{"compound": "PdNa2S2", "space_group": "Cmc21", "method": "hybrid DFT (HSE06)", "calculated direct band gap [eV]": 2.606, "reciprocal of the direction-averaged inverse hole effective mass [m_0]": 1.302}
{"compound": "ScNaSe2", "space_group": "P-3m1", "method": "hybrid DFT (HSE06)", "calculated direct band gap [eV]": 2.998}
{"compound": "Ga2TeS", "space_group": "P63mc", "system": "+0.8% biaxial strain in the (0001) plane", "method": "HSE06+D3", "calculated direct band gap [eV]": 1.499, "energy relative to the unstrained structure [meV per atom]": 1.418, "half-trace of the in-plane stress tensor (compression negative) [GPa]": 0.809}
{"compound": "ZnMg3O4", "space_group": "Pmmm", "system": "-2.4% biaxial strain in the (001) plane", "method": "r2SCANh", "calculated direct band gap [eV]": 5.481}
{"compound": "BiSbSe3", "space_group": "P21/m", "method": "GLLB-SC", "calculated direct band gap [eV]": 1.201}
{"compound": "ScCsSeTe", "space_group": "R3m", "system": "on the lattice of CsYSeTe", "method": "hybrid DFT (HSE06)", "calculated direct band gap [eV]": 2.333}
{"compound": "Na2RbCs3P2", "space_group": "P3m1", "method": "DFT (LDA)", "calculated direct band gap [eV]": 0.297}
{"compound": "InSbS4", "space_group": "I-4", "method": "DD-r2SCANH", "calculated direct band gap [eV]": 3.389}